{"compound": "the reaction CH3CH* → CH3C* + H* on Si-terminated HfSi(210) (axes b < c < a)", "method": "RPBE//rev-vdW-DF2", "activation barrier from the adsorbed reactant [eV]": 1.11}
{"compound": "NaPt3O4", "space_group": "Pm-3n", "system": "r2SCAN structure", "method": "r²SCAN", "mean Fermi velocity [×10⁵ m/s]": 7.94}
{"compound": "the 180° domain wall on (110) in polar orthorhombic (Pca21) Hf0.5Zr0.5O2", "system": "with the tetragonal pattern reversed and the polar layers shifted by half a cell, cations ordered in planes that alternate along c", "method": "r²SCAN+rVV10", "remark": "not checked against measurements", "change in polarization across the wall (with oxygen staying in its cation tetrahedron) [μC/cm²]": 107.8, "expansion across the wall [pm]": 1}
{"compound": "HCl adsorbate on hydroxylated monoclinic ZrO2(-111) with surface densities of 2.3 nm⁻² terminal OH, 2.3 nm⁻² bridging OH and 2.3 nm⁻² H2O", "system": "coverage 0.75 per nm², reacted: split into Cl (on Zr) and H (on O), 1 Cl-H bond opened", "method": "r²SCAN+rVV10", "remark": "not checked against measurements; other products may be lower", "reactive adsorption energy from the gas (negative if exothermic) [eV]": -1.74}
{"compound": "4-formula-unit SrTiO3 perovskite supercell with 3 Ba substituted for Sr", "system": "lowest arrangement found, (110) film clamped to the lattice of SrRuO3, space group Pmm2, pseudocubic axes a ≤ b, single domain at 0 K and fixed strain", "method": "GGA-PBEsol", "remark": "the same calculation in r2SCAN+rVV10 missed its lab check; for one orientation of the dopants; the cell is polar, so this may be a frozen ferroelectric's response; omits the quantum motion that keeps real SrTiO3 non-polar", "mean static permittivity": 123, "static permittivity normal to the film": 51.3, "static permittivity along a": 60.3, "static permittivity along b": 60.3, "static permittivity along c": 249}
{"compound": "dissociative (e,2e) reaction of gas-phase InFBr2 leading to neutral InFBr and the Br⁺ ion", "method": "ωB97M-V//ωB97X-D3(BJ)", "remark": "not checked against measurements", "thermochemical threshold energy at 0 K [eV]": 14.79}
{"compound": "Mo(110) with 0.9 Cl per nm² on its terrace", "system": "etch step *MoO2Cl + *Cl → MoO2Cl2(g) (the Mo is an adatom, and takes Cl from the terrace), 1.12 nm² cell", "method": "r²SCAN+rVV10", "Bader charge of the reacting Cl atom at the transition state [e]": -0.65}
{"compound": "electron-induced heterolytic cleavage PHF → PH⁺ + F⁻ in the gas phase", "method": "B2GP-PLYP-D3(BJ)//ωB97X-D3(BJ)", "remark": "not checked against measurements", "thermochemical threshold energy at 0 K [eV]": 11.34}
{"compound": "amorphous InGaZnO4 of low density (5.53 g/cm³)", "system": "O atom (bonded to 2 Ga and 1 Zn; 2.89 Å from the defect) at interstitial H (charge -1; as H on metal; nearest metals Ga at 1.5 Å, Ga at 2.5 Å, Ga at 2.6 Å, Zn at 3.2 Å and Ga at 3.4 Å)", "method": "LAK on r²SCAN geometries", "remark": "such values missed their lab check; a learned potential made the glass; usually not the lowest form at this charge; includes a lasting rearrangement of the glass", "quadrupole coupling C_Q of ¹⁷O [MHz]": 5.81}
{"compound": "bare Ru(0001)", "system": "reaction OctPO3H2 → C8H18O3P* + H* (by C-H scission; OctPO3H2 = octylphosphonic acid), 1.57 nm² cell, gas at 10 Pa", "method": "transition-state theory on rev-vdW-DF2//r²SCAN+rVV10", "remark": "this method missed its lab check on sticking probabilities; crowded by its periodic images; with estimated vibrations", "log10 of the rate constant of the reaction from the adsorbed state in s⁻¹ (250 °C)": 6.5}
{"compound": "clean W(110)", "system": "Cl atom (in Cl3MoO; bonded to Mo, and to 2 W of the surface) of the adsorbed product of the step MoOCl4 → MoOCl3* + Cl*, adsorbate coverage of 0.88 per nm²", "method": "RPBE ΔSCF on r²SCAN+rVV10 geometries", "remark": "not checked against measurements; not fully relaxed in its magnetic state; the product may have lower forms", "core-level Cl 2p3/2 binding-energy shift (relative to Cl bonded to Mo in gaseous MoOCl4, after adding the adsorbate-free surface's work function) [eV]": -1.79}
{"compound": "amorphous In-Ga-Zn oxide (In:Ga:Zn = 3:2:1)", "system": "O atom (bonded to 1 In, 1 Ga and 1 Zn; 2.53 Å from the defect) at an O vacancy holding two H (charge +2; as one H on metal and a hydroxyl; the missing O was bonded to 2 In and 1 Zn; nearest metals In at 1.9 Å, Zn at 2.3 Å, In at 2.6 Å, Ga at 2.9 Å and Ga at 3.3 Å)", "method": "HSE06 on r²SCAN geometries", "remark": "such values missed their lab check; a learned potential made the glass", "quadrupole coupling C_Q of ¹⁷O [MHz]": 5.61}
{"compound": "Ru/o-Hf0.5Zr0.5O2/Ru stack in short circuit ((111)-oriented Pca2_1 film, (0001)-oriented metal)", "system": "6 cation planes thick, ordered alloy, hcp Ru strained to fit the film, abrupt single-domain model, polarization counted from cubic fluorite, with 1/4 O removed for each outermost cation at its top interface", "method": "PBEsol on r²SCAN+rVV10 geometries", "remark": "not checked against measurements", "difference between the polarities in the two interfaces' mean electron barrier (polarized up minus down) [eV]": -0.02, "energy difference between the polarities (polarized up minus down) [J/m²]": 0.10}
{"compound": "AsIn", "space_group": "F-43m", "system": "Mn_In at the (110) APB, after a lateral shift from the ideal structure, charge state -1", "method": "HSE06 on r²SCAN geometries", "remark": "not checked against measurements", "segregation energy (on the site nearest the fault plane, negative if bound) [eV]": 0.374, "segregation energy (on the lowest site near the fault, negative if bound) [eV]": -0.047}
{"compound": "dehydrated amorphous SiO2 with strained, exposed Si sites and 1.4 free OH/nm²", "system": "intact adsorbed MeSH, adsorbate coverage of 0.69 per nm²", "method": "r²SCAN on r²SCAN+rVV10 geometries", "remark": "one small patch, and a learned potential made the glass; the surface is metastable, as it has a lower form", "shift of the vacuum level by the adsorbate (relative to the adsorbate-free surface) [eV]": -0.91}
{"compound": "gas-phase dissociative electron attachment e⁻ + Al(iPr)Cl2 → AlCl2 + iPr⁻", "method": "ωB97M-V//ωB97X-D3(BJ)", "remark": "not checked against measurements", "thermochemical threshold energy at 0 K [eV]": 3.49}
{"compound": "InP (F-43m) at a substitutional S doping level of 7.3×10²⁰ cm⁻³ (P-site dopant fraction x = 3.7%)", "system": "periodic dopants (q = 0), undoped r2SCAN+rVV10 cell", "method": "r²SCAN", "remark": "not checked against measurements; rough, as the carriers share unlike valleys", "mean linear lattice strain if the cell were freed [%]": 0.217, "linear lattice strain per dopant density [Å³]": 2.98, "calculated change in the band gap from the dopants' lattice strain alone [eV]": -0.038}
{"compound": "Ge3Rh5", "space_group": "Pbam", "system": "r2SCAN cell and atomic positions, with b > a > c", "method": "r²SCAN+SOC + Boltzmann transport with a constant relaxation time", "remark": "the same calculation in r2SCAN missed its lab check on Hall coefficients for a constant mean free path; a component's sign depends on the scattering that is assumed", "ordinary weak-field Hall coefficient at 295 K (negative if electron-like) (field along a) [×10⁻¹⁰ m³/C]": 0.274, "ordinary weak-field Hall coefficient at 295 K (negative if electron-like) (field along b) [×10⁻¹⁰ m³/C]": 2.05, "ordinary weak-field Hall coefficient at 295 K (negative if electron-like) (field along c) [×10⁻¹⁰ m³/C]": -0.110, "ordinary weak-field Hall coefficient at 295 K (negative if electron-like) (averaged over directions) [×10⁻¹⁰ m³/C]": 0.738}
{"compound": "the gas-phase ion-pair formation e⁻ + PPhCl2 → PPhCl⁺ + Cl⁻ + e⁻", "method": "PBE0-D3(BJ)//ωB97X-D3(BJ)", "remark": "not checked against measurements", "thermochemical threshold energy at 0 K [eV]": 7.23}
{"compound": "monoclinic HfO2", "space_group": "P21/c", "system": "vacancy of O, on the O site with 3 Hf neighbours at a mean 2.08 Å, net spin 0 μB at charge +2 and 1 μB at charge +1", "method": "r²SCAN + one-dimensional multiphonon theory with HSE06 coupling", "remark": "from an extrapolated curve; other routes probably dominate; such values missed their lab check badly, and real capture can be far faster", "direct multiphonon capture cross-section at 300 K (electron capture at charge +2) [cm²]": 3.1e-15}
{"compound": "non-crystalline In-Zn oxide of metal composition In:Zn = 1:3", "system": "O atom (bonded to 4 Zn; 3.52 Å from the defect) at interstitial H (charge +1; as a hydroxyl; nearest metals Zn at 2.3 Å, Zn at 2.4 Å, Zn at 2.4 Å, Zn at 2.6 Å and Zn at 2.6 Å)", "method": "r²SCAN", "remark": "not checked against measurements; a learned potential made the glass; without the cell's charged background, about 0.2 eV higher per unit of positive charge; with the core hole its sign may differ", "initial-state O 1s binding-energy shift (relative to its element's mean in the defect-free film) [eV]": 0.35, "initial-state O 1s binding-energy shift (relative to the same atom without the defect) [eV]": 0.03}
{"compound": "isolated Ag atom on suspended defect-free single-layer h-BN, strained 2% biaxially in tension", "system": "at its adsorption site", "method": "r²SCAN+rVV10", "remark": "this method missed its lab check", "distance from the sheet's mid-plane [Å]": 2.69}
{"compound": "clean Si(001)-2×1, strained by +3.0% in its plane", "system": "reaction Sb (adatom) + Si (top layer) → Sb (top layer) + Si (adatom) (incorporation of an adatom), calculated in a cell of 2.51 square nanometers", "method": "r²SCAN+rVV10", "remark": "a bare dimer is flat rather than buckled in some state; its k-points omit Γ, so the gap may be too wide; on this stretched face a flat dimer may be lower", "highest occupied level of the slab (with Sb as an adatom, relative to vacuum) [eV]": -5.02, "lowest unoccupied level of the slab (with Sb as an adatom, relative to vacuum) [eV]": -4.65, "highest occupied level of the slab (with Sb in the top layer, and the Si atom that it displaced as an adatom nearby, relative to vacuum) [eV]": -5.07, "lowest unoccupied level of the slab (with Sb in the top layer, and the Si atom that it displaced as an adatom nearby, relative to vacuum) [eV]": -4.60}
{"compound": "SiH3Cl adsorbed on the Si-terminated C54-TiSi2(111) surface precovered with 8.8 Si atoms/nm²", "system": "1.36 nm² of surface per periodic cell", "method": "rev-vdW-DF2", "Si-H bond length within the adsorbate [Å]": 1.49, "Si-Cl bond length within the adsorbate [Å]": 2.08}